Calculated properties

MnTe (No. 194), at 1 GPa
functional: PBEsol
remark: doubtful
D(E) averaged from about 0.2 eV below to about 0.2 eV above E_F: 0.408 states/eV per atom

Hg3SnSe2Te2 (No. 47)
functional: LDA
D(E) averaged from about 0.2 eV below to about 0.2 eV above E_F: 0.325 states/eV per atom